DD-r²SCAN run on baddeleyite (ZrO2), vanadium on the Zr site, net spin 2 μB at charge -1 and 3 μB at charge -2 (remark: such values missed their lab check) finished: vertical emission energy for recombination of a conduction band electron with the defect in charge state -1 = 0.13 eV, vertical defect-to-conduction-band transition energy, initial charge -2 = 2.34 eV
r2SCAN run on In at the [001] Σ13 (510) symmetric tilt grain boundary in fcc Cu, one solute atom per 0.98 nm² (remark: not checked against measurements) finished: free surface segregation energy E_seg (bulk Cu substitutional reference, most stable site on either fracture surface, exothermic negative) = -1.33 eV
r²SCAN on HSE06 geometries run on beta-Si3N4 (P63/m), Mg–Si complex (MgSi–SiN), charge 0, spin 1/2, on the N site with 3 Si at a mean 1.73 Å, about Cs symmetry, nucleus: N with 3 Si at 1.72 to 1.74 Å, 3.68 Å from the atom with the most spin, mean of 2 alike (remark: in a test radical the isotropic part was over 25% off the all-electron value) finished: ¹⁴N isotropic hyperfine coupling constant = 9.66 MHz, ¹⁴N anisotropic hyperfine constant b (A∥ = a + 2b) = 1.06 MHz
r²SCAN on r²SCAN+rVV10 geometries run on adsorbate-free Co (0001) facet, surface Co atom (bonded to 9 Co, and to Al of the adsorbate; level with the adsorbate-free surface's top heavy atom; one of 3 alike) beside the adsorbed product of the step AlMe* → Al* + Me* (earlier: AlMe3 monomer dissociates at its bond to Me, then the fragment gives Me to the face), coverage 1.19 per nm² (remark: the product may have lower forms) finished: net Bader charge of the cobalt atom in the ground state = -0.47 e, final-state partial charge on Co from Bader analysis, including the charge of the core hole = -0.45 e, ground-state local spin moment of Co = 1.64 μ_B, Co atomic spin moment (core-hole state) = 0.39 μ_B, difference between the highest and lowest initial-state Co 2p3/2 shifts of like atoms = 0.05 eV
G0W0@ωB97X-D3(BJ)//ωB97X-D3(BJ) run on gaseous VCp2, name: bis(cyclopentadienyl)vanadium (remark: not checked against measurements) finished: binding energy of occupied level 13, counted from the highest, with levels of like energy grouped = 22.3 eV, binding energy of occupied level 14, counted from the highest, with levels of like energy grouped = 26.8 eV
ωB97M-V//r²SCAN+rVV10 run on AlN(0001)-2×2, N adatom structure, H-covered, reaction GeH4(g) + H* → GeH3* + H2(g) (exchange with a surface group; the molecule's H atom bonds to the surface group's H atom, and the rest of the molecule stays on the surface) at a surface N adatom, 1.00 nm² cell (remark: not checked against measurements) finished: E_ads before reaction (negative = bound) = -0.30 eV
DD-r²SCAN run on diamond cubic Si, Ga–Ni complex (Ga_{Si}–Ni_{i}), in its lowest form at each charge finished: relaxation volume of the defect with charge 0 = 9.1 Å^3, biaxial strain coefficient of the defect formation energy ((001) plane, tensile positive), lowest value over all orientations, charge state 0 = -85 meV/%, biaxial strain coefficient of the defect formation energy ((001) plane, tensile positive), highest value over all orientations, charge state 0 = -44 meV/%, lowest slope of formation energy vs. tensile strain among defect orientations, uniaxial stress along [110], charge 0 = -53 meV/%, rate of change of the formation energy with uniaxial-stress tensile strain along [110], q = 0, highest value over orientations = 12 meV/%
r²SCAN+rVV10 run on zinc-blende CdTe (F-43m), As on Cd's site finished: Bader charge of the As atom in charge state +1 = 0.29 e
ωB97M-V/SMD//B3LYP-D4 run on reaction SiF3-SiH2F + HF (Si-Si cleavage, aqueous, Si cluster model), 3 further explicit waters, etchant at 1 mol/L, associative path (remark: this method missed its lab check) finished: gas-phase electronic contribution to the activation free energy at 25 °C = 200.7 kJ mol⁻¹, continuum solvation correction ΔΔG_solv to the free-energy barrier at 25 °C = -97.5 kJ mol⁻¹, ZPE contribution to ΔG‡ at 25 °C = -6.0 kJ mol⁻¹, thermal enthalpy part of the Gibbs energy barrier at 25 °C = -3.2 kJ mol⁻¹, ΔG‡ − ΔH‡ at 25 °C (entropic term, −TΔS‡) = 6.2 kJ mol⁻¹
r²SCAN + Landauer transport run on Co at the Σ9 (221)[1-10] symmetric tilt grain boundary in fcc Rh, substituting for Rh, 1.15 solute atoms per nm² (remark: this method missed its lab check on pure metals' clean boundaries; what a magnetic solute adds depends strongly on the functional; may not be converged) finished: RA_doped − RA_clean = 0.011 fΩ m², Sharvin-corrected specific resistance = 0.415 fΩ m², mean probability of electron backscattering at the interface = 48.4 %, area-normalised Landauer conductance, G/A = 1.165 ×10¹⁵ S/m²
RPBE//rev-vdW-DF2 run on reaction HfH(cyclo[CCHCHCHCH])Cp(NH)Cl* → HfHCp(NH)Cl* + cyclo[CCHCHCHCH]* on Hf/N-terminated HfN(100) (remark: the saddle has no imaginary mode on a rigid slab) finished: forward activation barrier from the adsorbed reactant = 1.76 eV
HSE06 run on O_i point defect near the interface of a-La2O3 on a-SiO2, 2.0 Å into the amorphous SiO2 from interface 1, bonded to 1 La + 1 O + 1 Si at charge 0, bonded to 2 Si at charge -2 (remark: one site in one model; shallow levels aren't counted; includes a wider rearrangement of the stack) finished: equilibrium charge state for EF = E_VBM of a-La2O3 = 0.00 e, charge state of lowest formation energy at the conduction band minimum of amorphous La2O3 = -2 e
r²SCAN+rVV10 run on bare Ir(111), band of the antisymmetric deformation of CH3 bonded to N (mixed with the umbrella of CH3 bonded to N; the lower in wavenumber of 2 such; one mode per cell) at the reacting site after the step Hf(NMe2)4 → Hf(NMe2)3* + NMe2*, 1.0 nm² cell (remark: such values missed their lab check in r2SCAN+rVV10; the product may have lower forms) finished: wave number (harmonic) = 1390 cm⁻¹, harmonic frequency of the deuterated isotopologue (D replacing H) = 1002 cm⁻¹
r2SCAN run on Ga2O3 (amorphous), Ga atom (bonded to 4 O; 3.05 Å from the defect) at an O vacancy (charge +2; the missing O was bonded to 3 Ga; nearest metals Ga at 2.1 Å, Ga at 2.1 Å, Ga at 2.2 Å, Ga at 3.1 Å and Ga at 3.1 Å) (remark: not checked against measurements; a learned potential made the glass; without the cell's charged background, about 0.2 eV higher per unit of positive charge; with the core hole its sign may differ) finished: Ga 1s XPS binding energy shift (initial-state approximation) referenced to the mean of all Ga sites in the defect-free film = -0.03 eV, Ga 1s BE shift (initial state only, same atom, defective minus pristine) = 0.12 eV
PBEsol on HSE06 geometries run on monoclinic HfO2 (P21/c), Sr on Hf's site next to W on Hf's site, charge -2, spin 1, about C1 symmetry, nucleus: Sr with 7 O at 2.27 to 2.47 Å, part of the defect, 3.34 Å from the atom with the most spin (remark: the isotropic part lacks core polarization) finished: strontium-87 Fermi-contact hyperfine coupling = -1.12 MHz, axial part (A∥ − A_iso)/2 of the ⁸⁷Sr hyperfine interaction = -0.16 MHz
LAK on r²SCAN geometries run on In-Ga-Zn oxide (amorphous, 10:1:1 metal atomic ratio), O atom (bonded to 4 In; 3.32 Å from the defect) at interstitial H (charge +1; as a hydroxyl; nearest metals Zn at 2.5 Å, In at 2.8 Å, In at 2.9 Å, In at 3.0 Å and In at 3.0 Å) (remark: such values missed their lab check; a learned potential made the glass; the structure isn't a minimum in HSE06; includes a lasting rearrangement of the glass) finished: C_Q (e²qQ/h) of ¹⁷O = 1.34 MHz